DFT results

DFT-LDA gives polar orthorhombic (Pca21) ZrO$_{2}$ with C on 1.56% of the anion sites and compensating vacancies on 1.56% of the O sites (zero external stress, Zr$_{32}$CO$_{62}$ periodic cell, one domain, index 1 for the long axis and 3 for the polar axis, pointing along P relative to fluorite) (remark: not checked against measurements) a d33 of -2.5 pm/V, a d31 of 0.3 pm/V, a d32 of -2.8 pm/V, a d15 of -0.4 pm/V, a d24 of 13.0 pm/V and a d33,f (clamped film, along c) of -3.32 pm/V. HSE06 on r²SCAN geometries gives an In atom (bonded to 6 O; 3.50 Å from the defect) at an O vacancy (charge 0; the missing O was bonded to 2 In and 2 Ga; nearest metals Ga at 1.7 Å, Ga at 1.8 Å, In at 2.0 Å, In at 2.4 Å and In at 3.5 Å) in amorphous In-Ga-Zn oxide (In:Ga:Zn = 3:2:1) (remark: such values missed their lab check, which had only other elements; a learned potential made the glass; includes a lasting rearrangement of the glass) a C_Q(¹¹⁵In) of 168 MHz. r²SCAN+rVV10 gives the band of the antisymmetric N-H stretch of NH2 bonded to Si (the lower in wavenumber of 2 such; one mode per cell) at the reacting site before the step N-H* + SiMe3(NMe2) → N-SiMe3* + HNMe2 on amorphous Si$_{3}$N$_{4}$ at surface coverages of 4.3 nm⁻² for NH$_{2}$ and 4.3 nm⁻² for NH (slab model with a cell area of 1.2 nm²) (remark: such values missed their lab check in r2SCAN+rVV10; one small patch, and a learned potential made the glass) a harmonic vibrational frequency of 3558 cm^-1, an anharmonic wavenumber estimated from a Morse potential of 3401 cm^-1 and an ω$_{harm}$ (D in place of H) of 2619 cm^-1. PBEsol on HSE06 geometries gives a complex of a N antisite on the O site and an O antisite on the N site (N$_{\mathrm{O}}$–O$_{\mathrm{N}}$) in sinoite (Si$_{2}$N$_{2}$O) (charge +1, spin 1/2, about C1 symmetry, nucleus: Si with 3 N at 1.66 to 1.70 Å and 1 O at 1.78 Å, 1.66 Å from the atom with the most spin) (remark: the isotropic part lacks core polarization) a Si-29 contact hyperfine constant of 29.0 MHz and an axial spin-dipolar term b of the ²⁹Si A-tensor (A∥ = a$_{iso}$ + 2b) of -1.49 MHz. PW6B95-D3(BJ)//ωB97X-D3(BJ) predicts that the gas-phase addition W((CH3)3CN)2(N(CH3)2)2 + HCl → W((CH3)3CNH)((CH3)3CN)(N(CH3)2)2Cl (remark: not checked against measurements) has a Δ$_{r}$H(298 K) of -96.7 kJ/mol. r2SCAN meta-GGA gives a complex of F replacing O and La replacing Hf (F$_{\mathrm{O}}$–La$_{\mathrm{Hf}}$) in HfZrO$_{4}$ (hafnium zirconium oxide) [Pc] (polar orthorhombic phase, Hf and Zr in alternate (001) planes, charge 0, on the O site with 2 Hf at 2.04 to 2.13 Å and 1 Zr at 2.17 Å, atom: Hf with 6 O at 2.08 to 2.23 Å and 1 F at 2.10 Å, 2.1 Å from the defect) a net Bader charge on Hf in the ground state of 2.66 e and a change in Hf Bader charge relative to the perfect crystal of 0.00 e. r²SCAN+rVV10 predicts that zinc- and tin-codoped wurtzite GaN, with 25% and 25% of cation sites occupied, respectively (stress-free, Ga$_{24}$Zn$_{12}$Sn$_{12}$N$_{48}$ SQS supercell, one configuration, monodomain) (remark: not checked against measurements; the gap is narrow, which makes responses unsure) has a piezoelectric stress coefficient e$_{33}$ of 1.03 C m⁻², a piezoelectric stress coefficient e$_{31}$ of -0.50 C m⁻², a piezoelectric stress coefficient e$_{15}$ of -0.36 C m⁻² and an e31,f piezoelectric coefficient of a substrate-clamped film of -0.81 C m⁻². HSE06 hybrid DFT gives V_Al near the interfaces of Si$_{3}$N$_{4}$ on polar-terminated Al$_{0.25}$Ga$_{0.75}$N (interface 1 (Si$_{3}$N$_{4}$ against metal-polar (0001) Al$_{0.25}$Ga$_{0.75}$N), 5.8 Å into Al$_{0.25}$Ga$_{0.75}$N, bonded to 4 N) (remark: one site in one model; a broken-symmetry spin state; this method missed its lab check) an a$_{iso}$ (14N, atom with the most spin, q = +1) of 15.1 MHz. HSE06 hybrid DFT predicts that a complex of S replacing O and Sn replacing Si (S$_{\mathrm{O}}$–Sn$_{\mathrm{Si}}$) in α-quartz SiO$_{2}$ [P3$_{2}$21] (charge +3, spin 1/2, about C1 symmetry, nucleus: O with 1 S at 1.55 Å and 1 Si at 1.74 Å, 1.55 Å from the atom with the most spin) has a ¹⁷O principal hyperfine coupling constant (smallest in magnitude) of 5.65 MHz, a ¹⁷O principal hyperfine coupling constant (middle by magnitude) of 7.84 MHz, an oxygen-17 hyperfine interaction tensor eigenvalue farthest from zero of -73.7 MHz and an A$_{iso}$^core(¹⁷O) of 22.1 MHz. r²SCAN with HSE06 band edges gives interstitial N in MgZn7Se8 [F-43m] (an ordered alloy) (remark: a lower state may be missing; such peaks were too low in GaN) a peak emission energy E$_{em}$ for hole capture at charge -1 (if radiative) of 0.91 eV. HSE06 (partly with r²SCAN force constants) + T-matrix and Boltzmann transport gives a substitutional I dopant (I$_{\mathrm{Si}}$) in Si (+2 charge state with 1 unpaired e⁻, excluding scattering by free carriers) (remark: the same calculation in r2SCAN missed its lab check on dopants that give free carriers; leaves out scattering by the defect's spin or reorientation; from a small supercell, whose images affect the defect strongly) a lattice thermal conductivity at 300 K for a defect concentration of 1 × 10¹⁷ cm⁻³ of 172 W/(m K), a κ$_{L}$ at 300 K with 1 × 10¹⁸ defects/cm³ of 161 W/(m K), a κ$_{lat}$(300 K) at a defect concentration of 1×10¹⁹ cm⁻³ of 121 W/(m K) and a lattice thermal conductivity at 300 K for a defect concentration of 1 × 10²⁰ cm⁻³ of 57.6 W/(m K). r²SCAN on r²SCAN+rVV10 geometries predicts that a free-standing (001) film of 2 cation layers cut from α-PbO2-type (Pbcn) SnO2 (indexed on a 4.7 × 5.7 × 5.2 Å cell, bare) (remark: not checked against measurements; the film left that phase as it relaxed, and what it became depends on the search) has a slab energy in excess of the bulk crystal divided by the total area of both surfaces of 1.552 J m-2, an energy above the bulk P42/mnm rutile phase of 1361.4 meV per cation and a size of the vacuum-level shift from one face to the other of 0.00 eV.